Calculated properties

compound & space group & system & method & remark & result \\
\hline
an SnS-type monolayer of SnSiSe2 (Si and Se above, Sn and Se below) & - & in a form that is relaxed from a start with the two planes slid opposite ways, and the metals close together between the chalcogens, on the polar form's lattice & LDA & not checked against measurements & total-energy difference E − E(polar) -205.97 meV per 4-atom cell \\
Ga on Mo's site in free-standing monolayer 2H-MoTe2 & - & - & r²SCAN+rVV10 & such values missed their lab check & (-1/-2) level relative to the valence band maximum 1.30 eV; (-1/-2) level's depth below the conduction band minimum -0.12 eV; (-1/-2) transition level referenced to vacuum -3.78 eV \\
BN & F-43m & B on N's site, charge +1, spin 1/2, about Cs symmetry, nucleus: B with 3 B at 1.60 to 1.73 Å, part of the defect and with the most spin & r²SCAN on HSE06 geometries & the ground state is unsure; in a test radical the isotropic part was over 25% off the all-electron value & ¹¹B isotropic HFCC 36.9 MHz; ¹¹B anisotropic hyperfine constant b (A∥ = a + 2b) 36.9 MHz \\
rhombohedral LaAlO3 & R-3c & Pb on Al's site & HSE06 & this method missed its lab check & maximum stable charge state, q$_{max}$ 1 e; lower limit of the stable charge states -1 e \\
In-Zn-O in the amorphous phase (In:Zn at. ratio 2:1) & - & In atom (bonded to 6 O at 2.07 to 2.46 Å), defect-free quenched configuration #6 & HSE06 on r²SCAN geometries & such values missed their lab check, which had only other elements; a learned potential made the glass & nuclear quadrupole interaction constant C_Q(¹¹⁵In) 242 MHz \\
NH-terminated TiN(111) (1 ML of NH on the sites of the next N layer) & - & C atom (in C6H18N3Ti; bonded to 2 H, N and C; one of 2 alike) of the adsorbed product of the step N-Ti(NEtMe)3* + NH3 → N-Ti(NH2)(NEtMe)2* + HNEtMe (earlier: Ti(NEtMe)4 binds at N-H and loses NEtMe as HNEtMe), adsorbed at a surface density of 1.08 × 10¹⁴ per cm² & r²SCAN+rVV10 & an idealized termination; the product may have lower forms & minimum C–H bond length 1.09 Å; max. C-H bond distance 1.10 Å; C–N bond length 1.46 Å; internuclear distance of the carbon-carbon bond 1.53 Å; vertical distance above the highest heavy atom of the adsorbate-free surface 3.7 Å \\
gas-phase conversion of MoCl$_{3}$I$_{2}$ to MoCl$_{2}$I$_{3}$ via protonolysis by HI with release of HCl & - & - & PBE0-D3(BJ)//ωB97X-D3(BJ) & the same calculation in ωB97M-V missed its lab check on transition metals' reaction enthalpies & enthalpy change from reactants to products at 298 K -8.0 kJ/mol \\
bare Ru(0001) & - & ordered monolayer of the carboxylic acid C12H25NO2 (R-COOH → RCOO* + ½ H2, R = 11-aminoundecyl), 3.97 molecules per nm², 1 per cell & optB88-vdW on rev-vdW-DF2 geometries & not checked against measurements; noisy by about 0.05 eV & work function of the unfunctionalized surface 5.32 eV \\
wurtzite aluminum nitride & #186 & oxygen-gallium pair (O$_\text{N}$–Ga$_\text{Al}$), charge 0, spin 1/2, about Cs symmetry, nucleus: Al with 4 N at 1.89 to 1.90 Å, 5.34 Å from the atom with the most spin, mean of 2 alike & HSE06 & this charge is never the stable one & ²⁷Al quadrupolar coupling constant 1.46 MHz; electric field gradient asymmetry parameter 0.57; net spin within the atom's Voronoi cell 0.003 electrons; s-projected spin magnetization within the atom's PAW sphere 0.001 electrons; p-projected spin magnetization within the atom's PAW sphere 0.001 electrons \\
antimonselite (antimony selenide) & - & bismuth substitutional on selenium, Wyckoff position 4c, coordinated by 3 Sb at an average distance of 2.87 Å & r²SCAN+rVV10 with HSE06 band edges & a lower state may be missing; this method missed its lab check on levels & E$_{ZPL}$ (hole capture, initial charge -1) 0.74 eV; Franck–Condon relaxation energy on hole trapping by the -1 charge state 0.28 eV; classical NMP hole-capture barrier (initial charge state -1) 0.18 eV \\
HF-modified α-MoO$_{3}$(010) (7.0 molecules/nm² adsorbed on the bare surface) & - & reaction HF(g) → HF(surface, split or whole), 1.29 nm² surface cell & r²SCAN+rVV10 & not checked against measurements; a rebuilt layer, which a real surface needn't reach; the slab may be too thin & average reaction energy from zero to this coverage -0.59 eV; mean ΔE$_{rxn}$ from 5.4 nm⁻² up to this coverage -0.58 eV \\
NiSi$_{2}$ (nickel disilicide) & #225 & rhenium at an interstitial site & optB86b-vdW on r²SCAN geometries & not checked against measurements & solution energy of Re relative to bulk Re 0.92 eV \\
tetragonal strontium titanate & - & scandium-sodium pair (Sc$_\text{Ti}$–Na$_\text{Sr}$), charge -1, spin 1/2, about C1 symmetry, nucleus: O with 2 Ti at 1.90 to 2.08 Å and 2 Sr at 2.64 to 2.67 Å, 2.6 Å from the atom with the most spin & HSE06 & this charge is never the stable one; some of the distortion may be the host's own & oxygen-17 hyperfine interaction tensor eigenvalue closest to zero 1.82 MHz; principal component of A(¹⁷O) with the second-largest magnitude 2.20 MHz; ¹⁷O principal hyperfine coupling constant (largest in magnitude) -53.4 MHz; core contribution to the ¹⁷O Fermi contact term 16.1 MHz \\
(001)-oriented silicon with a chemisorbed hydrogen adlayer (2×1 reconstruction) & - & reaction GeH3SiH3(g) + H* → SiH3* + GeH4(g) (exchange with a surface group; the molecule's Si atom gives one of its own H atoms to the leaving group, and takes the surface's) at a surface Si atom, 2.36 nm² supercell & transition-state theory on HSE06-D3(BJ)//r²SCAN+rVV10 with a ωB97M-V cluster correction & not checked against measurements; a lower path may exist & decadic logarithm of the unimolecular rate constant (s⁻¹) for reaction of the adsorbed complex at 800 °C 3.2; decadic logarithm of the unimolecular rate constant (s⁻¹) for reaction of the adsorbed complex at 1000 °C 4.8 \\
CH$_{2}$NC–TiSi$_{2}$(131) adsorption system (Strukturbericht C54 substrate, Si/Ti termination, Miller indices in the a < b < c setting) & - & - & rev-vdW-DF2 & - & shortest adsorbate-to-substrate C–Si bond distance 1.85 Å; shortest adsorbate-to-substrate C–Ti bond distance 2.05 Å; shortest adsorbate-to-substrate N–Ti bond distance 2.12 Å; r$_{max}$(C–N), adsorbate-internal bonds 1.36 Å; length of the C–H bond in the adsorbed state 1.09 Å \\
added helium atom in amorphous Ti$_{35}$Al$_{15}$N$_{50}$ & - & in one cell, at the most stable site, with nearby atoms N 2.35, N 2.42, Al 2.46, Ti 2.48, N 2.50, N 2.50, N 2.56, N 2.59, Ti 2.59, Al 2.61, N 2.64, Ti 2.67, Ti 3.02, Ti 3.08 Å away, without zero-point energy & r2SCAN & not checked against measurements; a learned potential made the glass & lowest solution energy per atom vs. He gas 0.90 eV \\
Hf_W in a-W$_{4}$N & - & site-averaged & r2SCAN & a learned potential made the glass & q$_{Bader}$(Hf) 1.38 e; QTAIM atomic volume of Hf 12.9 Å³; local magnetic moment of Hf 0 μB; NN distance around Hf 2.43 Å \\
monoclinic zirconia & - & magnesium substitutional on zirconium, M$_{tot}$ = 0 μ_B at q = 0, M$_{tot}$ = 1 μ_B at q = -1 & DD-r²SCAN & one charge is never the lowest (negative U); from an extrapolated curve; such values missed their lab check & Franck–Condon relaxation energy in charge state 0 after a vertical transition from charge state -1 2.91 eV \\
gas-phase dissociation Fe(CO)4(PMe3)⁺ → Fe(CO)3(PMe3) + CO⁺ & - & - & ωB97M-V//ωB97X-D3(BJ) & not checked against measurements; the double hybrid and the other functionals disagree; a ground state's spin is unsure & dissociation energy (T = 0 K) 9.26 eV \\
NH$_{2}$/NH-terminated β-Si$_{3}$N$_{4}$(0001) (6.0 NH$_{2}$/nm², 6.0 NH/nm²) & - & etch step (*N)GeF3 + HF(g) → *NH + GeF4(g) (HF breaking the last Ge-N back bond; once the site has reacted with 2 HF; Ge in place of the reacting Si atom; the site also has a dative bond to *NH; the site also has a dative bond to *NH2), 1.50 nm² surface cell & rev-vdW-DF2//r²SCAN+rVV10 & r2SCAN+rVV10 missed its lab check on barriers; a higher saddle may lie on the way; other bonds change too; the by-product is still bonded; the reference surface relaxed to a lower form & reverse activation barrier with respect to the adsorbed final state 1.76 eV \\
As$_{2}$Se$_{3}$ (arsenic triselenide) & #12 & erbium substitutional on arsenic, 4i Wyckoff site, 6 Se neighbours, mean distance 2.68 Å & DD-RSH-CAM & this charge state isn't settled & distance between Er and its nearest neighbor Se in the 0 charge state 2.79 Å; Er displacement from the ideal lattice site, charge state 0 0.18 Å; distance between Er and its nearest neighbor Se in the -2 charge state 2.78 Å; Er displacement from the ideal lattice site, charge state -2 0.21 Å \\
homogeneous gas-phase reaction of the Sc(N(CH$_{3}$)$_{2}$)3 precursor with Si$_{2}$H$_{6}$ (silylated product Sc(N(CH$_{3}$)$_{2}$)2(SiH$_{3}$), byproduct SiH$_{3}$N(CH$_{3}$)$_{2}$) & - & - & PBE0-D3(BJ)//ωB97X-D3(BJ) & not checked against measurements & ΔH$_{TS}$ (298 K, singlet, step 1 of 2, vs. separated reactants) -30.0 kJ/mol \\
Cl-covered Ge(110) & - & neutral Sb atom on Ge's site, 1.36 nm² cell & r²SCAN+rVV10 & this method missed its lab check; includes the strain of a crowded layer & segregation energy from the 6th layer to the outermost layer, negative when segregation is favoured -0.58 eV; E$_{seg}$(6→2), negative = favourable -0.44 eV; total-energy difference E$_{3rd}$ layer − E$_{6th}$ layer -0.09 eV; E$_{seg}$, 6th → 4th layer (negative if favorable) -0.07 eV; E$_{seg}$, layer 6 → top layer, with loss of that site's Cl as ½ Cl$_{2}$ (negative for favourable segregation) -0.24 eV \\
amorphous Ga-Zn oxide (Ga:Zn = 5:1) & - & O atom (neighbours Ga at 1.83 Å (which has 4 O), Ga at 1.84 Å (5 O), Zn at 2.03 Å (5 O)), defect-free, quenched sample 4, rearranged to a lower form, 1 eV broadening, energy scale calibrated to ZnO's measured peak & LAK with a full core hole on r²SCAN geometries & not checked against measurements; a learned potential made the glass & O K-edge XAS peak cross-section (1st of 3 peaks) 1.20 Mb; O K-edge XANES peak height (absolute cross section, 2nd of 3 peaks) 0.88 Mb; O K-edge XANES peak cross-section (peak 3 of 3) 0.93 Mb \\